First-principles data

With GGA-PBE, we obtain for wurtzite CdS (P63mc) (+6.75% shear strain between [11-20] and [0001]) an electron effective mass of 0.12 electron masses. In experiments on unstrained CdS (P63mc), the electron mass is 0.2 m_e (0 K). Calculations on KScZr2O6 (Pmm2) with GGA-PBEsol yield an electron effective mass of 0.71 electron masses. With r²SCAN, we obtain for ordered Cd0.2Zn0.8S (P3m1) (biaxially strained by +2% in the (0001) plane, cell otherwise fixed) an electron effective mass of 0.21 electron masses. Calculations on α-Bi2SeO5 (Aem2) (+1.5% uniaxial strain along [001]) with optB88-vdW yield an electron effective mass of 0.59 electron masses. With GGA-PBEsol, we obtain for In3Al3PAs5 (Cm) (ε_[001] = -1.5%, uniaxial) an electron effective mass of 0.06 electron masses. Calculations on phenacite-type germanium nitride (+2.4% [0001] uniaxial strain, lateral dimensions fixed) with GGA-PBE yield an electron effective mass of 0.22 electron masses. Calculations on ScGe2SbTe5 (P3m1) with LDA (remark: doubtful) yield an electron effective mass of 0.60 electron masses. Calculations on laffittite (AgHgAsS3) with PBE+D3(BJ) yield an electron effective mass of 0.52 electron masses. Calculations on LiCH3O3 (Pna21) (-1.5% biaxial strain in the (001) plane, other dimensions held) with optB88-vdW yield an electron effective mass of 2.86 electron masses. With GGA-PBEsol, we obtain for GaB4N5 (R3m) (biaxially strained by +2% in the (10-10) plane, cell otherwise fixed) (remark: doubtful) an electron effective mass of 0.49 electron masses. Calculations on Al3BP2As2 (Pmm2) with GGA-PBEsol (remark: doubtful) yield an electron effective mass of 0.36 electron masses. With GGA-PBE, we obtain for grattarolaite (Fe3PO7) (R3m) (+2.4% biaxial strain in the (0001) plane) (remark: not the ground state; doubtful) an electron effective mass of 2.85 electron masses. With GGA-PBE, we obtain for Rb2TaNbO6 (Pmm2) (under 5 GPa) an electron effective mass of 0.47 electron masses. Calculations on Cs2Pb2ClBr5 (Fmm2) (-2.4% biaxial strain in the (010) plane, other dimensions held) with GGA-PBEsol yield an electron effective mass of 0.22 electron masses. Calculations on W2Mo2SSe7 (P3m1) (-1.6% biaxial strain in the (0001) plane) with PBE+D3(BJ) yield an electron effective mass of 0.55 electron masses. Calculations on rhodochrosite (MnCO3) (R-3c) (-1% biaxial strain in the (10-10) plane) with r²SCAN yield an electron effective mass of 1.33 electron masses. Calculations on InGaAlP3 (Cm) ((100)-plane biaxial strain: +0.75%) with r²SCAN (remark: doubtful) yield an electron effective mass of 0.14 electron masses. With r²SCAN, we obtain for Mg2ZnO3 (P-3m1) ((0001)-plane biaxial strain: +2.4%) an electron effective mass of 0.32 electron masses. Calculations on CaSrHfSnO6 (Pmmm) with r2SCAN+rVV10 yield an electron effective mass of 0.35 electron masses. With r²SCAN, we obtain for ScGaSi2O7 (C2) an electron effective mass of 0.78 electron masses. With r2SCAN+rVV10, we obtain for LiYPCl (R3m) (+1.5% biaxial strain in the (0001) plane) an electron effective mass of 0.84 electron masses. Calculations on YGaN2 (P-4m2) with r2SCAN+rVV10 yield an electron effective mass of 0.22 electron masses. With GGA-PBEsol, we obtain for sulvanite-type copper tantalum selenide (P-43m) (ε_[111] = +1.6%, uniaxial) an electron effective mass of 1.07 electron masses. Calculations on Al2ScN3 (P3m1) (ε_[1-100] = +4.5%, uniaxial) with GGA-PBEsol yield an electron effective mass of 0.79 electron masses. With GLLB-SC, we obtain for ZnF2 (P3121) an electron effective mass of 0.62 electron masses. Calculations on cubic silver tantalate (same cell size and shape as KTaO3) with r²SCAN yield an electron effective mass of 0.36 electron masses. With LDA, we obtain for HfZrSi2O8 (P2) an electron effective mass of 1.58 electron masses. With GGA-PBEsol, we obtain for NbVMoO8 (Cm) (ε_[001] = +2%, uniaxial) an electron effective mass of 1.13 electron masses. Calculations on silica (C2/c) with GGA-PBE yield an electron effective mass of 0.55 electron masses. In experiments on SiO2 (amorphous), the electron mass is 0.5 m_e (film, tunnelling effective mass, thermally grown thin oxide, Fowler-Nordheim tunnelling). With r2SCAN+D4, we obtain for SbAl5PAs5 (Cm) an electron effective mass of 0.34 electron masses. Calculations on TiSi5N8 (I-4) with RPBE (remark: doubtful) yield an electron effective mass of 2.96 electron masses. Calculations on a sheet of CdSeMoO6 (+1.5% biaxial strain in its plane) with WC yield an electron effective mass of 2.80 electron masses.